DFT results

Formula	System	Method	Result
reactant complex of the gas-phase protolysis TaH(NH2)2Cp2 + NH3 → Ta(NH2)3Cp2 + H2	singlet	ωB97X-D3(BJ)	internuclear distance R(H–H) of the bond created by the reaction 2.20 Å; H–H Mayer bond order (bond formed in the reaction) 0.00
reactant complex of the gas-phase protolysis SiH(N(CH3)2)(OH)2 + H2O → Si(N(CH3)2)(OH)3 + H2	singlet	ωB97X-D3(BJ)	internuclear distance R(H–H) of the bond created by the reaction 3.93 Å; H–H Mayer bond order (bond formed in the reaction) 0.00
reactant complex of the gas-phase protolysis TaH3Cp2 + CH3CH2OH → TaH2(CH3CH2O)Cp2 + H2	singlet	ωB97X-D3(BJ)	internuclear distance R(H–H) of the bond created by the reaction 1.78 Å; H–H Mayer bond order (bond formed in the reaction) 0.08
transition state for gas-phase oxidative addition of H₂ to Mo(CH₂CHCHCH₂)₂ to give MoH₂(CH₂CHCHCH₂)₂	triplet path, step 1 of 2	ωB97X-D3(BJ)	interatomic distance for the H–H bond that undergoes cleavage 0.77 Å; Mayer bond order of the H-H bond cleaved in the reaction 0.91; Mo–H distance for the shorter bond formed in the reaction 2.61 Å; Mayer bond order of the shorter Mo-H bond formed in the reaction 0.09; r(Mo–H) for the longer of the bonds formed in the reaction 2.80 Å; MBO of the longer Mo–H bond formed by the reaction 0.08
reactant complex of the gas-phase protolysis MoH(CH3O)Cp2 + CH3OH → Mo(CH3O)2Cp2 + H2	singlet	ωB97X-D3(BJ)	internuclear distance R(H–H) of the bond created by the reaction 2.55 Å; H–H Mayer bond order (bond formed in the reaction) 0.00